bare (0001) face of ruthenium, reaction Hf(NMe2)4 → C8H23HfN4* + H* (by C-H scission; Hf(NMe2)4 = tetrakis(dimethylamido)hafnium) at a full inhibitor layer of hexafluoroacetylacetone (enol) (bound by Hhfac → C5HO2F6* + ½ H2; 2.5 per nm²), 1.57 nm² periodic slab, gas held at 10 Pa / transition-state theory on optB88-vdW//r²SCAN+rVV10 (remark: not checked against measurements; a product has no bond to the surface, and might desorb; the inhibitors move aside, over an unknown barrier; with estimated vibrations) / lg(k_rev/s⁻¹), T = 250 °C 1.2